Calculated properties

According to DFT (PBEsol), Fe5Co4 (space group I4/mmm) has a lowest optical phonon at the zone centre (negative if imaginary) of 123.6 cm⁻¹.
At the DFT (LDA) level, tetragonal TiAl8 (space group I4/mmm) shows a lowest optical phonon at the zone centre (negative if imaginary) of 131.4 cm⁻¹.
At the MACE-MPA-0 (machine-learned potential) level, cubic HfFe2Ge (space group Fm-3m) shows a lowest optical phonon at the zone centre (negative if imaginary) of 185.1 cm⁻¹.
According to PET-OMat-S (machine-learned potential), trigonal SrRuFeO6 (space group P312) has a lowest optical phonon at the zone centre (negative if imaginary) of 114.5 cm⁻¹.
At the MEAM (force field) level, tetragonal Cr3Mn4 (space group I4/mmm) shows a lowest optical phonon at the zone centre (negative if imaginary) of 104.0 cm⁻¹.
At the DFT (PBEsol) level, orthorhombic Al2SSe2 (space group Imm2) shows a lowest optical phonon at the zone centre (negative if imaginary) of 84.10 cm⁻¹.
According to DFT (PBEsol), cubic LiScIrSb (space group F-43m) has a lowest optical phonon at the zone centre (negative if imaginary) of 143.5 cm⁻¹.
According to PET-OMAD-S (machine-learned potential), orthorhombic Hf2NbAl (space group Cmcm) has a lowest optical phonon at the zone centre (negative if imaginary) of 78.00 cm⁻¹.
At the PET-OMat-S (machine-learned potential) level, trigonal Nb4V2Mo3 (space group P-3m1) shows a lowest optical phonon at the zone centre (negative if imaginary) of 109.3 cm⁻¹.
At the DFT (PBEsol) level, monoclinic Mg2ZrO4 (space group C2/m) shows a lowest optical phonon at the zone centre (negative if imaginary) of 151.3 cm⁻¹.
According to DFT (PBEsol), orthorhombic Pt6AuCu5 (space group Immm) has a lowest optical phonon at the zone centre (negative if imaginary) of 60.60 cm⁻¹.
According to DFT (PBEsol), tetragonal Y2HfN3 (space group I4/mmm) has a lowest optical phonon at the zone centre (negative if imaginary) of 143.5 cm⁻¹.
At the MACE-MPA-0 (machine-learned potential) level, hexagonal Cu6InSn (space group P-6m2) shows a lowest optical phonon at the zone centre (negative if imaginary) of 73.84 cm⁻¹.
At the DFT (r2SCAN) level, trigonal Ru5Ni3 (space group P3m1) shows a lowest optical phonon at the zone centre (negative if imaginary) of 52.22 cm⁻¹.
At the PET-MAD-S 1.6 (machine-learned potential) level, tetragonal Ag4Sn (space group I4/m) shows a lowest optical phonon at the zone centre (negative if imaginary) of 72.78 cm⁻¹.
According to MACE-MPA-0 (machine-learned potential), Fe5AlSi4 (space group P4/mmm) has a lowest optical phonon at the zone centre (negative if imaginary) of 107.2 cm⁻¹.